Computed values

formula	symmetry	functional	distance to the next valence band of its spin [eV]
FrZnCrF$_6$	Imma, orthorhombic	r²SCAN+U	0.14